First-principles data

At the r2SCAN+rVV10 level, AsBi2Sc4Te (P2/m) shows a second-order elastic constant C11 of 128 GPa, a second-order elastic constant C12 of 38.6 GPa, a second-order elastic constant C13 of 52.5 GPa, a second-order elastic constant C22 of 128 GPa, a second-order elastic constant C23 of 52.5 GPa and a second-order elastic constant C33 of 117 GPa.

According to r2SCAN+rVV10, Ni3P2S8 (P-3m1) has an occupation n_3d per Ni atom of 8.7, an occupied Ni 3d band center relative to the valence band maximum of -1.29 eV, an occupation n_3p per P atom of 2.8, an occupation n_3p per S atom of 4.5 and an occupied S 3p band center relative to the valence band maximum of -3.59 eV.

At the r2SCAN level, Cu4HfSc (F-43m) shows a perceptual lightness L* of 77, an a* value of -3, a CIELAB b* (+ yellow, − blue) of 3 and a colour coordinate C* (CIELAB) of 4.

At the r2SCAN+rVV10 level, K3Rb3S4Te2 (P-62m) shows a ⟨q_Bader⟩(Rb) of 0.80 e, a ⟨q_Bader⟩(K) of 0.80 e, a ⟨q_Bader⟩(Te) of -0.78 e and a ⟨q_Bader⟩(S) of -0.81 e.

According to r2SCAN, Ba3O6PbRh (R-3c) has a volume of 17 Å3/atom.

According to r2SCAN, CuS3ScSn (P21/m) has a DOS effective mass md* of the conduction band of 1.3 m_0, an effective DOS Nc (T = 300 K) of 3.6e+19 per cm³, an energy offset of the second conduction band from the first of 0.32 eV, a mh* of 0.74 m_0, a hole density-of-states effective mass of 0.78 m_0 and an effective density of states in the valence band at 300 K of 1.7e+19 per cm³.

According to r2SCAN, Co3Fe2Pt4 (C2/m) has a saturation magnetization of 1.33 T and a DOS spin polarization at EF of -60 %.

According to r2SCAN, NpS6Tl3V2 (C2/m) has a volume of 23 Å3/atom.